{"formula": "cubic InLi2Sb", "sg": "Fm-3m, no. 225", "xc": "r²SCAN+rVV10", "bulk modulus [GPa]": 35}